Simulation summary

We ran SevenNet-0 (machine-learned potential) on PbSrHf2O6 [P4/mmm] and found that its volume is 14.3 Å³ per atom.
We ran GGA-PBEsol on K2SeO [P63mc] and found that its calculated smallest direct gap is 0.777 eV.
We ran HSE06@PBE on KHAs2O6 [P21/c] (+1.2% (100) biaxial strain) and found that its calculated band gap is 4.51 eV.
When CdSiSb2 [R3m] (fixed PbSiSb2 cell) is calculated with rev-vdW-DF2, the mean distance to the nearest neighbour is 2.775 Å and the mean distance from the Cd site to its 3 nearest neighbours is 2.961 Å.
When Si3C2Ge [Cm] (-0.75% (001) biaxial strain) is calculated with r²SCAN, the longest distance from Si to its first shell of neighbours is 1.970 Å and the strain normal to the (001) plane is 0.586 %.
We ran r²SCAN on B4Si [R-3m] and found that its volume is 9.3 Å³ per atom.
When HfTa2Si6 [C222] is calculated with GGA-PBE, the longest distance from Si to its first shell of neighbours is 3.386 Å.
When TaP [P-6m2] is calculated with PET-MAD-S 1.6 (machine-learned potential), the formation energy is -1.01 eV per atom.